ZrTiTa3Si4 [P21]; HSE12s; computed band gap: 0.00 eV
L12 VCo3, vanadium-site Al, 1 in 8; optB86b-vdW; density of states within about 0.4 eV of the Fermi level: 1.113 states/eV per atom
Mg2Ni3B [R-3m], neutral Ni-on-Mg antisite defect, 24-atom cell, from the pure elements; AM05 (remark: doubtful: it includes the strain energy of another functional's geometry); formation energy: 0.68 eV
α-B [R-3m], substitutional Se (7-fold site), 1 in 48; optB88-vdW (remark: doubtful: it includes the strain energy of another functional's geometry); substitution energy: 5.18 eV
Zr3Ta2C5(100) [C2/m], 4.7 Å film; HSEsol; computed band gap: 0.00 eV
Sr2SeBr2, Br-site S in a sheet, 1 in 14; HSE; lattice constant a: 4.518 Å; height between the outermost atoms: 6.761 Å; mean distance from the doped site to its 3 nearest neighbours: 2.919 Å; change in area per atom: 0.415 %
Ca2MnI6 [P-31m], atomically thin sheet, 1 layer; rVV10; magnetic moment: 0.56 μB/atom
Ti3MoSi4 [Pmmm], neutral C interstitial defect, 32-atom cell, from the pure elements; r²SCAN; formation energy: 0.39 eV
Nb4GaTe6Se2 [Imm2], neutral Se monovacancy, 26-atom cell; r²SCAN (remark: doubtful: the average over energy may be far from the value at the Fermi level itself, and can even change the other way); density of states within about 0.4 eV of the Fermi level: 0.409 states/eV per atom
SrMg3Cu [P21/m]; HSE (remark: doubtful: it includes the strain energy of another functional's geometry); formation energy: -0.05 eV/atom
RhClI2 [C2/m], atomically thin sheet, 1 layer; HSE12s; ionization potential: 6.69 eV
ScGeSe(100) [P4/nmm], 7.3 Å film; HSE; computed band gap: 0.59 eV